{"formula": "O2 Se2 Sn1 Sr2", "sg": "C2/m", "xc": "PBEsol", "vt (polycrystal) [km/s]": 2.241, "Debye temperature ΘD from the average sound velocity [K]": 269.5}
{"formula": "Ga7P2As4Sb", "sg": "R3m", "xc": "HISS", "computed minimum direct band gap [eV]": 0.856}